Calculated properties

hybrid DFT (HSE06) gives an isolated sheet of BP an E_vac − E_CBM of 4.08 eV. DFT-PBEsol predicts that a sheet of Pt4SeS7 (remark: doubtful) has an E_vac − E_CBM of 4.71 eV. PBE+D4 gives the GaAlAsBi (11-20) surface [R3m, No. 160] (d_slab = 8.4 Å) an E_vac − E_CBM of 3.86 eV. optB86b-vdW gives an isolated sheet of SnSSe [P6_3mc, No. 186] (number of layers: 1) (remark: doubtful) an E_vac − E_CBM of 5.53 eV. optB88-vdW predicts that an isolated sheet of ScAsSe2Te [R3m, No. 160] (number of layers: 1) (remark: doubtful) has an E_vac − E_CBM of 5.33 eV. DFT-PBEsol predicts that the ordered CdS0.5Se0.5 (11-20) surface [R3m, No. 160] (d_slab = 4.2 Å) has an E_vac − E_CBM of 3.84 eV. DFT (LDA) predicts that the (100) surface of Na3BiO4 [I-42m] (10.5 Å film) has an E_vac − E_CBM of 4.98 eV. PBE0@PBE gives the Ga3PAs2 (100) surface [Imm2, No. 44] (d_slab = 4.0 Å) an E_vac − E_CBM of 3.00 eV.